Calculated properties

Compound  Symmetry  Functional  Remark  Result
In(101) in contact with LaAlO₃(112̄0) (rhombohedral perovskite structure)  -  r²SCAN+rVV10  this method failed a lab check: a work of adhesion's change between two substrates  work of separation 0.670 J/m²; work of adhesion (at most twice the metal's surface energy) 0.674 J/m²; contact angle 72.3 degrees
TiSi(110) deposited on WC(101̄0)  -  r²SCAN+rVV10  -  work of separation 3.57 J/m²; shortest distance across 1.85 Å; contact potential -1.36 eV
HfPt on a-HfO₂  -  r²SCAN with HSE06 band edges  a learned potential made the glass; doubtful  hole barrier 4.28 eV
GaSe(0001) (P6₃/mmc) deposited on In₂Se₃(101̄0)  -  r²SCAN+rVV10  -  work of separation 0.195 J/m²; shortest distance across 3.55 Å; interface dipole -0.172 eV
bilayer CaMgP2Se6  -  r²SCAN+rVV10  this method failed a lab check: work of separation  work of separation 0.222 J/m²
hexagonal Si₃N₄(112̄0) deposited on AgInS₂(101)  -  r²SCAN+rVV10 with HSE06 band edges  -  valence offset (film less substrate) -1.59 eV; conduction offset (film less substrate) 2.75 eV
P6/mmm HfB2(10-11) on P63/mmc WSe2(0001)  -  r²SCAN+rVV10  this method failed a lab check: work of separation  work of separation 0.792 J/m²
NbSi₂(101̄1) deposited on InGaSb₂(100) [zincblende (110)]  -  r²SCAN+rVV10  this method failed a lab check: work of separation  work of separation 1.35 J/m²
Cu(100) deposited on RbAu(100)  -  r²SCAN+rVV10  -  shortest distance across 2.57 Å; interface dipole 0.344 eV
a-Al₀.₅Ga₀.₅O₁.₀₉N₀.₂₇/GaN interface  -  r²SCAN  a learned potential made the glass  insulator density 3.87 g/cm³; insulator's optical permittivity 3.26
Y on top of AlP(110)  -  r²SCAN with HSE06 band edges  this method failed a lab check: a barrier's change between two contacts on one III–V crystal; this method failed a lab check: a barrier's change between two nitrides or other such compounds on Si or Ge  electron barrier 0.485 eV; hole barrier 1.77 eV
NaMgAs(001) deposited on CuFeO₂(011̄2)  -  r²SCAN+rVV10 with HSE06 band edges  -  valence offset (film less substrate) 0.816 eV; conduction offset (film less substrate) 0.856 eV
Re(101̄0) deposited on LaSb₅O₁₂(101̄1)  -  r²SCAN+rVV10  -  shortest distance across 1.91 Å; interface dipole 0.242 eV
Sc₃MnC₄  Immm, no. 71  r²SCAN  -  net moment 0.00 μB per atom
P-3m1 Mg3Nb6O11(11-20) on Pm-3m BaSnO3(110), fit 2  -  r²SCAN+rVV10  -  work of separation 2.69 J/m²; shortest distance across 2.05 Å; interface dipole -0.674 eV
Mo0.5W0.5S2 on HfS2  -  r²SCAN+rVV10  -  binding energy 15.9 meV/Å²; spacing 3.37 Å; interface dipole -0.0288 eV